First-principles data

Formula & Symmetry & System & Method & Remark & Result \\
\hline
Zn$_{2}$As$_{2}$O$_{7}$ & C2/m & - & DFT-PBE & - & average electron effective mass 0.27 m_e \\
beta-AgBiSe$_{2}$ & - & (10-10) in-plane biaxial strain of +1.6% & DFT-PBE & - & E$_{strain}$ 2.752 meV per atom; mean biaxial stress (tension positive) 1.179 GPa \\
In2Sn & Fm-3m & - & DFT-PBEsol & without LO-TO splitting & top zone-centre optical mode 107 cm-1 \\
palladium boride Pd$_{5}$B & I4/mmm & uniaxial [110] strain of -2.4% & PET-OMAD-S (machine-learned potential) & - & E$_{strain}$ 4.447 meV per atom; uniaxial normal stress (compression negative) -4.042 GPa \\